First-principles data

With r2SCAN, we obtain for InAu2Y (space group P6_3/mmc) an interband ε2 (0.5 eV) of 73, an interband ε2 (0.75 eV) of 49, an interband ε2 (1 eV) of 30, an interband ε2 (1.25 eV) of 22, an interband ε2 (1.5 eV) of 14 and an interband ε2 (2 eV) of 13. Calculations on BiIn3Au4Ba2 (space group P-4m2) with r2SCAN yield an interband ε2 (3 eV) of 6.5 and an interband ε2 (5 eV) of 6.0. Calculations on ZnRh4Ti3 (space group R-3m) with r2SCAN yield an interband ε2 (0.5 eV) of 50, an interband ε2 (0.75 eV) of 24, an interband ε2 (1 eV) of 20, an interband ε2 (1.25 eV) of 20, an interband ε2 (1.5 eV) of 18 and an interband ε2 (2 eV) of 18. With r2SCAN, we obtain for AuNi2Sc3 (space group P4/mmm) an interband ε2 (3 eV) of 9.6 and an interband ε2 (5 eV) of 10. Calculations on La4Rh2Au (space group I-42d) with r2SCAN yield an interband ε2 (3 eV) of 16 and an interband ε2 (5 eV) of 7.4. With r2SCAN, we obtain for Ag3CaSb2 (space group Immm) an interband ε2 (0.5 eV) of 12, an interband ε2 (0.75 eV) of 12, an interband ε2 (1 eV) of 14, an interband ε2 (1.25 eV) of 13, an interband ε2 (1.5 eV) of 13 and an interband ε2 (2 eV) of 26. Calculations on Mg5La4Ge6 (space group Cmc2_1) with r2SCAN yield an interband ε2 (0.5 eV) of 14, an interband ε2 (0.75 eV) of 11, an interband ε2 (1 eV) of 11, an interband ε2 (1.25 eV) of 12, an interband ε2 (1.5 eV) of 15 and an interband ε2 (2 eV) of 23. Calculations on Al7Cu5Sc (space group Imm2) with r2SCAN yield an interband ε2 (0.5 eV) of 81, an interband ε2 (0.75 eV) of 50, an interband ε2 (1 eV) of 32, an interband ε2 (1.25 eV) of 31, an interband ε2 (1.5 eV) of 29 and an interband ε2 (2 eV) of 32. Calculations on PtZrSi (space group Pnma) with r2SCAN yield an interband ε2 (3 eV) of 15 and an interband ε2 (5 eV) of 9.8. With r2SCAN+rVV10, we obtain for Sr3Au2Bi2 (space group C2/m) an interband ε2 (3 eV) of 8.1 and an interband ε2 (5 eV) of 5.9. Calculations on PtY8Te4S3 (space group R-3m) with r2SCAN+rVV10 yield an interband ε2 (0.5 eV) of 35, an interband ε2 (0.75 eV) of 28, an interband ε2 (1 eV) of 18, an interband ε2 (1.25 eV) of 14, an interband ε2 (1.5 eV) of 11 and an interband ε2 (2 eV) of 7.7. With r2SCAN, we obtain for B2 TlNd an interband ε2 (0.5 eV) of 23, an interband ε2 (0.75 eV) of 36, an interband ε2 (1 eV) of 48, an interband ε2 (1.25 eV) of 46, an interband ε2 (1.5 eV) of 35 and an interband ε2 (2 eV) of 25. With r2SCAN, we obtain for Ru4Ti3Ge (space group Pmmm) an interband ε2 (0.5 eV) of 3.7, an interband ε2 (0.75 eV) of 11, an interband ε2 (1 eV) of 20, an interband ε2 (1.25 eV) of 18, an interband ε2 (1.5 eV) of 25 and an interband ε2 (2 eV) of 35. Calculations on MgAg4Sn (space group C2/m) with r2SCAN yield an interband ε2 (3 eV) of 7.0 and an interband ε2 (5 eV) of 3.7. Calculations on RuMoP (space group P-62m) with r2SCAN yield an interband ε2 (0.5 eV) of 52, an interband ε2 (0.75 eV) of 37, an interband ε2 (1 eV) of 35, an interband ε2 (1.25 eV) of 38, an interband ε2 (1.5 eV) of 44 and an interband ε2 (2 eV) of 32. With r2SCAN, we obtain for Zn7Ag2Y3 (space group R-3m) an interband ε2 (3 eV) of 9.5 and an interband ε2 (5 eV) of 8.6. With r2SCAN, we obtain for Hf4C2SbTe (space group P-6m2) an interband ε2 (0.5 eV) of 39, an interband ε2 (0.75 eV) of 43, an interband ε2 (1 eV) of 36, an interband ε2 (1.25 eV) of 24, an interband ε2 (1.5 eV) of 23 and an interband ε2 (2 eV) of 14. With r2SCAN, we obtain for AuTiHfN (space group Cmcm) an interband ε2 (0.5 eV) of 55, an interband ε2 (0.75 eV) of 44, an interband ε2 (1 eV) of 32, an interband ε2 (1.25 eV) of 27, an interband ε2 (1.5 eV) of 26 and an interband ε2 (2 eV) of 20. With r2SCAN, we obtain for Ir2Pt (space group Immm) an interband ε2 (0.5 eV) of 185, an interband ε2 (0.75 eV) of 102, an interband ε2 (1 eV) of 63, an interband ε2 (1.25 eV) of 47, an interband ε2 (1.5 eV) of 40 and an interband ε2 (2 eV) of 33. With r2SCAN, we obtain for DyTc2 (space group P63/mmc) an interband ε2 (0.5 eV) of 107, an interband ε2 (0.75 eV) of 89, an interband ε2 (1 eV) of 66, an interband ε2 (1.25 eV) of 50, an interband ε2 (1.5 eV) of 42 and an interband ε2 (2 eV) of 29. Calculations on Au2Ba3As4 (space group C2/m) with r2SCAN+rVV10 yield an interband ε2 (3 eV) of 12 and an interband ε2 (5 eV) of 6.4. Calculations on Hf3Mn2Rh (space group P4/mmm) with r2SCAN yield an interband ε2 (0.5 eV) of 61, an interband ε2 (0.75 eV) of 33, an interband ε2 (1 eV) of 28, an interband ε2 (1.25 eV) of 28, an interband ε2 (1.5 eV) of 25 and an interband ε2 (2 eV) of 21. Calculations on cubic lead manganite with r2SCAN+U yield an interband ε2 (3 eV) of 1.5 and an interband ε2 (5 eV) of 6.0. With r2SCAN, we obtain for InRhNiTi (space group F-43m) an interband ε2 (3 eV) of 21 and an interband ε2 (5 eV) of 7.2. With r2SCAN+rVV10, we obtain for BiSn4Sb2 (space group R-3m) an interband ε2 (3 eV) of 4.4 and an interband ε2 (5 eV) of 3.2. Calculations on AuCoMg2N (space group P4/mmm) with r2SCAN yield an interband ε2 (0.5 eV) of 10, an interband ε2 (0.75 eV) of 8.2, an interband ε2 (1 eV) of 24, an interband ε2 (1.25 eV) of 47, an interband ε2 (1.5 eV) of 33 and an interband ε2 (2 eV) of 19. Calculations on ZrRuIrSn (space group I-4m2) with r2SCAN yield an interband ε2 (3 eV) of 25 and an interband ε2 (5 eV) of 14. With r2SCAN, we obtain for AuTi10Sb5 (space group I422) an interband ε2 (0.5 eV) of 66, an interband ε2 (0.75 eV) of 50, an interband ε2 (1 eV) of 37, an interband ε2 (1.25 eV) of 32, an interband ε2 (1.5 eV) of 22 and an interband ε2 (2 eV) of 13. With r2SCAN, we obtain for Rh2CeAs2 (space group P4/nmm) an interband ε2 (0.5 eV) of 62, an interband ε2 (0.75 eV) of 35, an interband ε2 (1 eV) of 31, an interband ε2 (1.25 eV) of 24, an interband ε2 (1.5 eV) of 23 and an interband ε2 (2 eV) of 15. With r2SCAN, we obtain for IrCa2Si (space group Amm2) an interband ε2 (3 eV) of 6.9 and an interband ε2 (5 eV) of 4.6. Calculations on CaMg2Ni2 (space group I4/mmm) with r2SCAN yield an interband ε2 (0.5 eV) of 66, an interband ε2 (0.75 eV) of 22, an interband ε2 (1 eV) of 21, an interband ε2 (1.25 eV) of 34, an interband ε2 (1.5 eV) of 26 and an interband ε2 (2 eV) of 19. Calculations on Nb4C2SbP (space group P-6m2) with r2SCAN yield an interband ε2 (0.5 eV) of 54, an interband ε2 (0.75 eV) of 38, an interband ε2 (1 eV) of 33, an interband ε2 (1.25 eV) of 40, an interband ε2 (1.5 eV) of 33 and an interband ε2 (2 eV) of 22.